Computed values

Compound, Theory, Interface separation energy [J/m2], Minimum interfacial distance [Å], Interface dipole (ID) [eV]
"MgAl2O4(110)/ZnCr2O4(110) junction, fit 2", r2SCAN+rVV10, 4.72, 1.92, -0.0670
"cubic ZnS(110)/Sb2S3(101) junction, fit 2", r2SCAN+rVV10, 0.293, 2.50, 0.616